Calculated properties

r²SCAN+rVV10 predicts that Mg2Pb2As3P (C2, monoclinic) has a computed E_g of 0.33 eV.

HSEsol gives HgZn7Sn8As16 (I-4) a computed E_g of 0.57 eV.

r²SCAN predicts that CeCoGe3 (I4mm, tetragonal) has an elongation of the Wulff shape of 1.14, a Wulff shape flatness of 1, a Wulff-averaged surface energy of 1.19 J m-2, an E_form (5 nm NP) of -0.379 eV atom⁻¹ and a Wadell sphericity of the Wulff polyhedron of 0.97.

r²SCAN predicts that ThFe3Al2(10-10) surface (P6/mmm, hexagonal) has a work function φ of 3.58 eV.